First-principles data

Crystal  Space group  Case  Method  Total spin population on the Al atoms [electrons]  Total spin population on the La atoms [electrons]  Total spin population on the O atoms [electrons]
α-Al2O3  R-3c  La on Al's site next to a vacancy of O, charge +1, spin 1/2, about C1 symmetry  PBEsol on HSE06 geometries  0.49  0.22  0.29